DFT results

When KCuNb2O6 in R32 is calculated with GGA-PBE (remark: doubtful: the cell and its end members may not have kept one structure), the energy of mixing from CuNbO3 and KNbO3 in the R-3c structure is 68.55 meV/atom.